DFT results

We ran optB86b-vdW on Ge_Sb in BaInSb (No. 62) (on 1 of 8 sublattice sites) (remark: doubtful: it includes the strain energy of another functional's geometry) and found that its energy of substitution is 0.76 eV.
We ran r2SCAN+D4 on the AgCu9 (100) surface (No. 12) (16.2 Å slab) (remark: doubtful: it includes the strain energy of another functional's geometry) and found that its surface energy γ is 2.08 J m-2.
When a neutral H interstitial in In4PAs3 (Pm) (32-atom cell, from the pure elements) is calculated with DFT (PBEsol) (remark: doubtful), the E_form is 1.10 eV.
When the (110) surface of Sr2CaBN3 (P4/mmm) (13.0 Å film) is calculated with hybrid DFT (HSE06), the average nearest-neighbour interatomic distance is 1.943 angstrom, the extent of the slab's atomic coordinates along the surface normal is 10.65 angstrom and the minimum atomic pair distance r_min is 1.343 angstrom.
We ran DFT (PBEsol) on Ga2Al2PSbAs2 (Pm) and found that its mean atomic volume is 23.5 Å³ per atom.
We ran HISS on VCoAs (No. 62) and found that its total magnetic moment per atom is 0.99 μ_B/atom.
When TiSTe (P2/m) is calculated with rVV10 (remark: without LO-TO splitting), the maximum zone-center phonon frequency (no LO-TO splitting) is 336 1/cm.
When BaAu2ZnIn (No. 119) is calculated with PET-OMat-S (machine-learned potential), the second-order elastic constant C44 is 19.06 GPa, the Poisson's ratio (Hill) is 0.372, the longitudinal sound speed in the polycrystalline material is 2.782 km s⁻¹, the S-wave velocity of the polycrystalline material is 1.256 km s⁻¹ and the elastic Debye temperature θD is 143.2 K.
When Fe4Pt2Pd5Ni5 (No. 8) is calculated with DFT (PBEsol), the bulk modulus B is 217 GPa.
We ran DFT (PBEsol) on the HfZr2Zn3 (110) surface (No. 123) (4.6 Å slab) and found that its electronic DOS in a window of about ±0.2 eV centered on the Fermi energy is 1.431 states/eV per atom.
We ran r2SCAN+SOC on ZrTiN (No. 59) and found that its electronic DOS in a window of about ±0.4 eV centered on the Fermi energy is 0.666 states/eV per atom.
We ran SevenNet-0 (machine-learned potential) on V5MnRu4 (No. 123) and found that its second-order elastic constant C44 is 60.36 GPa, its Poisson's ratio (Hill) is 0.392, its longitudinal sound speed in the polycrystalline material is 5.815 km s⁻¹, its S-wave velocity of the polycrystalline material is 2.456 km s⁻¹ and its elastic Debye temperature θD is 349.3 K.
When V_Mo^{0} (site 1 of 5) in WMo8Pt3 (No. 10) (24-atom supercell, referenced to the pure elements) is calculated with DFT (PBEsol), the E_form is 2.71 eV.
When Mn3Co5 (No. 25) is calculated with DFT (PBEsol) (remark: doubtful), the bulk modulus B is 263 GPa.
When TaTi3V4Si4 (No. 107) is calculated with PET-MAD-S 1.6 (machine-learned potential), the E_form is -0.71 eV per atom.
We ran hybrid DFT (HSE06) on Sr_Cu^{0} (site 2 of 2) in SrCu3O4 (No. 65) (32 atoms per supercell) (remark: doubtful) and found that its calculated largest Eg near the Fermi energy is 2.534 eV, its calculated E_LUMO − E_HOMO is 2.534 eV, its net magnetic moment of the simulation cell (spin only) is 1 μ_B and its largest atomic spin magnetic moment is 0.688 μ_B.